Simulation summary

wurtzite GaN (space group P63mc), V(N)–Li(Ga) complex, charge 0, spin 1/2, about Cs symmetry, nucleus: N with 4 Ga at 1.91 to 1.98 Å, 1.91 Å from the atom with the most spin, mean of 2 alike | r²SCAN on HSE06 geometries (remark: this charge is never the stable one; in a test radical the isotropic part was over 25% off the all-electron value) | a_iso(¹⁴N): 8.50 MHz | ¹⁴N dipolar HFCC A_dip (A∥ = A_iso + 2A_dip): 2.20 MHz
wurtzite AlN, Zn(Al)–Y(Al) complex, charge 0, spin 1/2, about Cs symmetry, nucleus: N with 4 Al at 1.85 to 1.91 Å, 2.85 Å from the atom with the most spin, mean of 2 alike | PBEsol on HSE06 geometries | a_iso(¹⁴N): 0.32 MHz | ¹⁴N dipolar HFCC A_dip (A∥ = A_iso + 2A_dip): 1.43 MHz | ¹⁴N nuclear quadrupole coupling constant: -0.37 MHz | atomic spin population (Voronoi partitioning): 0.025 electrons